Calculated properties

1. β-AlF₃: DFT (r2SCAN) κ_L along the highest-κ direction at 300 K (r2SCAN, BTE) 13.40 W/mK